Calculations on BaGaO3 (Cmcm) with DFT-r2SCAN yield an enthalpy of formation of -2.16 eV/atom.

Calculations on BaInTeI (R3m) with r²SCAN+rVV10 yield a magnetic moment per atom of 0.00 μB/atom.

With DFT-HSE06, we obtain for Ca2Ti3O8 (calcium titanium oxide) (Cmmm, No. 65) a calculated energy gap of 3.06 eV.

Calculations on the (310) surface of HgZn10Tl (I41/amd) with DFT-r2SCAN yield a surface energy per unit area of 0.63 J/m^2.

Calculations on Sc6Si10O29 (P-1, No. 2) with DFT-HSE06 yield a calculated direct band gap of 6.69 eV.

With DFT-r2SCAN, we obtain for YPtAsO6 (P312, No. 149) a rigidity modulus of 80 GPa and a Young's modulus E of 209 GPa.

With r²SCAN+rVV10, we obtain for wurtzite BeO (P63mc) a rigidity modulus of 167 GPa and a Young's modulus E of 403 GPa. When it is measured, the shear modulus is 159 GPa (298 K, polycrystal average from single-crystal values) and the Young's modulus is 345 GPa.

With Boltzmann equation in the hybrid HSE06, we obtain for MgB2N2 (R-3m, No. 166) (temperature: 300, grain: 20) a direction-averaged lattice thermal conductivity κ_lat at 300 K from the HSE06 phonon BTE of 75.81 W m-1 K-1, a lowest directional lattice thermal conductivity at 300 K from the Boltzmann transport equation with HSE06 of 57.65 W m-1 K-1, a ratio of κL along the most conductive direction to that along the least conductive at 300 K (Boltzmann transport, HSE06) of 1.47, a phonon ⟨Γ/ω⟩ at 300 K (HSE06, BTE) of 0.43 %, a HSE06 BTE fraction of phonon thermal conductivity arising from intermode tunneling at 300 K of 0.30 % and an orientation-averaged phonon thermal conductivity at 300 K for a crystallite size of 20 nm, calculated with the HSE06 hybrid functional of 24.1 W m-1 K-1.

Calculations on YBiZrO4Se (R3m, No. 160) with DFT-HSE06 yield a calculated energy gap of 3.29 eV.

With DFT-r2SCAN, we obtain for ScHfPS2 (P3m1, No. 156) a bulk modulus of 33 GPa.

Calculations on Co5Si2B (I4/mcm, No. 140) with DFT-r2SCAN yield a highest magnetic moment on any atom of 1.44 μ_B, a spontaneous magnetization of 0.76 T, an absolute value of the spin polarization at EF of 34 % and an energy of the lowest non-ferromagnetic order relative to the ferromagnetic state of 48 meV per magnetic atom.

With DFT-r2SCAN, we obtain for NbCoGe (niobium cobalt germanide) (Pnma, No. 62) an enthalpy of formation of -0.42 eV/atom.

Calculations on RbLi2I2Br (Pmn21, No. 31) with DD-r²SCANH with spin-orbit coupling yield a calculated energy gap of 6.39 eV.

Calculations on 2H-tin(IV) sulfide (wavelength: 662) with HSE06 with independent particles, at 662 nm yield a sub-direct-gap refractive index at 662 nm calculated with the HSE06 hybrid functional of 2.76 and an optical birefringence at λ = 662 nm calculated from HSE06 bands (provided ħω is below the direct bandgap) of 0.070.

Calculations on CrRh3O6 (chromium rhodium oxide) (R-3, No. 148) with DFT-r2SCAN yield a mass per unit volume of 7.32 g/cm3, a decomposition energy (negative if stable) of 22 meV per atom and an atomisation energy per atom of 4.94 eV/atom.

With DFT-r2SCAN, we obtain for a (110)-oriented TlAuGeTe3 surface (Cmcm, No. 63) a surface energy per unit area of 0.18 J/m^2.

With DFT-r2SCAN, we obtain for YSi3O2 (P-3m1, No. 164) (temperature: 300) a lattice thermal conductivity κL in the c direction at 300 K from the phonon BTE with the r2SCAN functional of 4.99 W m-1 K-1.

Calculations on Sn2O (tin oxide) (R-3m, No. 166) with DFT-r2SCAN yield a rigidity modulus of 16 GPa and a Young's modulus E of 42 GPa.

Calculations on MgZnP4 (P41) with HSEsol yield a static relative permittivity of 9.0.

With DFT-r2SCAN, we obtain for Zn8(NH2)8ClF7 (P1, No. 1) a r2SCAN-calculated ε_inf of 2.33.

With DFT-HSE06, we obtain for CsCu2VTe4 (cesium copper vanadium telluride) (C2, No. 5) a calculated energy gap of 1.29 eV.

With r²SCAN+rVV10, we obtain for CaCd2Sb2 (calcium cadmium antimonide) (P-3m1, No. 164) an enthalpy of formation of -0.58 eV/atom.

With the Boltzmann equation for a metal (r²SCAN, scaled by Ziman's formula, with PBEsol's spin-orbit correction), we obtain for the Ta-Mo compound TaMo3 (P4/mmm, No. 123) (spin-orbit: if heavy) a phonon contribution to the electrical resistivity at 77 K (Ziman formula) of 0.55 uOhm cm.

With r²SCAN with the gap of HSE06, with independent particles, we obtain for BaSr2SbN (P63/mmc, No. 194) (gap: HSE06) a film thickness required to reach an optical density of 3 at 193 nm of 70 nm, a film refractive index at 193 nm of 1.18 and an extinction coefficient k of the film at 193 nm of 1.59.

Calculations on beryllium diphosphide (BeP2) (P21, No. 4) (carriers: electrons) with full matrix elements in PBEsol, on HSE06's bands yield an electron mobility calculated with full electron–phonon matrix elements of 550 cm²/(V s).

With r²SCAN+rVV10, we obtain for the (101) surface of Ti5SnTe2 (I4/mcm) a work function Φ of 3.95 eV.

With DFT-r2SCAN, we obtain for Hf3SnN (hafnium tin nitride) (Cmcm, No. 63) a rigidity modulus of 59 GPa and a Young's modulus E of 158 GPa.

With DFT-r2SCAN, we obtain for La2MgO4 (Cmce) a magnetic moment per atom of 0.00 μB/atom.

Calculations on MgZn2BeTe4 (magnesium zinc beryllium telluride) (I-4, No. 82) with DFT-r2SCAN yield a V/N of 28.2 A^3/atom.

Calculations on Ag7CuI8 (silver copper iodide) (F-43m, No. 216) (element: Ag) with r²SCAN+rVV10 yield a minimum phonon wavenumber over q = 0 optical modes and cell-doubling modes (r²SCAN with a dispersion correction) of 11 cm^-1.

Calculations on LuGaO3 (lutetium gallium oxide) (P21/c, No. 14) with r²SCANh yield a calculated direct band gap of 4.77 eV, a mass per unit volume of 7.32 g/cm3 and a decomposition energy (negative if stable) of 52 meV per atom. Experimentally, LuGaO3 (phase not stated) has a density of 8.8 g/cm³.

Calculations on Cu4TiSe4 (copper titanium selenide) (P-43m, No. 215) (temperature: 300, bands: hse06, carriers: electrons, doping: 19) with phonons at Γ and the response to a field (r²SCAN) yield a low-frequency dielectric constant used as input to AMSET of 10.6 and an effective polar optical phonon energy ħω_po of 26 meV.